{"compound": "orthorhombic lutetium gallium oxide (Lu5Ga3O)", "space_group": "Fmmm", "system": "neutral V_Ga center (9-fold site), vs. pure elements, 36 atoms/cell", "method": "HSE06", "remark": "doubtful: it includes the strain energy of another functional's geometry", "ΔEf [eV]": 2.72}